Calculated properties

- monoclinic NbTa2Te4 [Pm]: PET-OMat-S (machine-learned potential) polycrystalline shear wave velocity 1.928 km/s, Debye temperature (elastic) 214.4 K
- monoclinic Sn2AlHf5 [C2/c], neutral point defect v(Hf) (15-fold site), 32-site supercell, all Δμ = 0 relative to the elemental phases: DFT-PBEsol defect formation enthalpy ΔHf 2.7 eV
- Li2Ga22Ge3 [P1], far pair: DFT-PBEsol DOS near EF (about ±0.4 eV) 0.369 states/eV per atom
- Ge3Bi2S6 [R3m], neutral S vacancy (site 1 of 6), 33-atom cell: OFR2 DOS near EF (about ±0.4 eV) 0.228 states/eV per atom
- monoclinic LaKSiSe4 [P2_1], neutral point defect v(La), 28-site supercell: mTASK net spin magnetic moment per cell 1 Bohr magnetons, highest spin moment of any atom 0.204 Bohr magnetons
- trigonal Sc2H2ClBr3 [P3m1], point defect Te(Br) (site 3 of 3), 1/12 substitution: mTASK calculated widest band gap in the vicinity of the Fermi level 2.365 eV, calculated gap between the highest occupied and lowest unoccupied levels 0.000 eV
- Na2BSO4F3 [P-1], Mg substituting for Na (next to 3 F and 3 O), 1 in 8: DFT (LDA) (remark: doubtful: it includes the strain energy of another functional's geometry) energy of substitution 2.8 eV
- trigonal K2CsBr3 [P-3m1], point defect S(Br) (next to 6 K), 1/12 substitution: DFT-PBEsol net spin magnetic moment per cell 1 Bohr magnetons, highest spin moment of any atom 0.836 Bohr magnetons
- trigonal PdCo5 [P-3m1]: MEAM (force field) second-order elastic constant C44 88.19 GPa, ν_VRH 0.315, longitudinal sound velocity vl (polycrystalline) 5.970 km/s, polycrystalline shear wave velocity 3.102 km/s, Debye temperature (elastic) 453.9 K
- monoclinic Pt5Se7Te3 [Cm], neutral point defect Te(Se) (site 3 of 7), 45-site supercell: r2SCAN+D3(BJ) average outward movement of the atoms coordinating the defect site 0.029 Å, largest displacement of a host atom 0.048 Å
- Mg3RhAg2 [P-3m1]: DFT-PBEsol DOS near EF (about ±0.4 eV) 0.326 states/eV per atom
- orthorhombic Ni2PtB [Cmcm], neutral point defect Pt(B), 24-site supercell: DFT-PBEsol DOS near EF (about ±0.4 eV) 0.922 states/eV per atom
- tetragonal Ga4ZnAu3Sr2 [P-4m2], neutral point defect v(Sr), 40-site supercell: DFT-r2SCAN DOS near EF (about ±0.4 eV) 0.444 states/eV per atom
- MgZn2S2Se [Cm], neutral Mg vacancy, 36-atom cell: DFT-r2SCAN average outward movement of the atoms coordinating the defect site -0.015 Å, largest displacement of a host atom 0.067 Å
- monoclinic Ti5MgN6(010) surface [C2/m], 8.9 Å thick layer: SevenNet-0 (machine-learned potential) surface energy per unit area 2.6 J/m2
- orthorhombic Sn7Y3 [Cmmm], neutral point defect v(Sn) (site 3 of 4), 30-site supercell: r2SCAN+D3(BJ)-ATM DOS near EF (about ±0.4 eV) 0.367 states/eV per atom